{"formula": "Pd12AgSn3", "sg": "P4/mmm", "xc": "DFT-r2SCAN", "reflectance (450 nm) [%]": 60, "reflectance (550 nm) [%]": 62, "reflectance (633 nm) [%]": 64, "reflectance (650 nm) [%]": 65}
{"formula": "Mg3Rh2Cd3", "sg": "No. 189", "xc": "DFT-r2SCAN", "interband ε2 (0.5 eV)": 77, "interband ε2 (0.75 eV)": 53, "interband ε2 (1 eV)": 21, "interband ε2 (1.25 eV)": 15, "interband ε2 (1.5 eV)": 22, "interband ε2 (2 eV)": 16}
{"formula": "Tl2PaTaO8", "sg": "No. 65", "xc": "DFT-r2SCAN", "mean Bader basin volume (Tl) [Å³]": 15.4, "mean Bader basin volume (Pa) [Å³]": 16.2, "mean Bader basin volume (Ta) [Å³]": 9.3, "mean Bader basin volume (O) [Å³]": 14.1}
{"formula": "Ca2Fe2Si2C", "sg": "No. 12", "xc": "DFT-r2SCAN", "volume [Å³ per atom]": 16.0}
{"formula": "PbCdInCl5", "sg": "No. 15", "xc": "r2SCAN+rVV10", "nearest neighbours (Cd–Cl) [Å]": 2.48, "nearest neighbours (Pb–Cl) [Å]": 2.81, "nearest neighbours (In–Cl) [Å]": 2.88}
{"formula": "Li3TlPa2Se6", "sg": "No. 12", "xc": "r2SCAN+rVV10", "mean Bader basin volume (Li) [Å³]": 4.4, "mean Bader basin volume (Tl) [Å³]": 30.2, "mean Bader basin volume (Pa) [Å³]": 21.6, "mean Bader basin volume (Se) [Å³]": 37.2}
{"formula": "Sc6Co2Cu", "sg": "Immm", "xc": "DFT-r2SCAN", "bulk modulus [GPa]": 75}
{"formula": "RhPb", "sg": "No. 191", "xc": "DFT-r2SCAN", "nearest neighbours (Rh–Pb) [Å]": 2.77}
{"formula": "MgNi3Al2", "sg": "P4/mmm", "xc": "DFT-r2SCAN", "interband ε2 (0.5 eV)": 42, "interband ε2 (0.75 eV)": 34, "interband ε2 (1 eV)": 19, "interband ε2 (1.25 eV)": 13, "interband ε2 (1.5 eV)": 9.8, "interband ε2 (2 eV)": 8.9}
{"formula": "La2YCo2B2N3", "sg": "No. 139", "xc": "DFT-r2SCAN", "mean Bader charge (La) [e]": 1.73, "mean Bader charge (Y) [e]": 1.98, "mean Bader charge (Co) [e]": -0.15, "mean Bader charge (B) [e]": 0.39, "mean Bader charge (N) [e]": -1.97}
{"formula": "Y5ZrAs6", "sg": "No. 12", "xc": "DFT-r2SCAN", "elastic constant (C46) [GPa]": 20.5}
{"formula": "LaInIrO6", "sg": "No. 163", "xc": "DFT-r2SCAN", "electrons per atom (filled shells, La 5d)": 1.0, "band centre from the valence band top (filled shells, La 5d) [eV]": -3.19, "electrons per atom (filled shells, La 4f)": 0.2, "band centre from the valence band top (filled shells, La 4f) [eV]": -2.12, "electrons per atom (filled shells, In 5s)": 0.5, "band centre from the valence band top (filled shells, In 5s) [eV]": -4.98}